Calculated properties

Task: estimate the r²SCAN on a learned potential's geometries result for an additional S atom in a-Ti35Al15N50 (mean of the per-cell values) (remark: an unconverged hop may be higher; one hop may have a higher saddle; a learned potential made the glass).
Answer: mean jump length a along the easiest percolation path 1.3 Å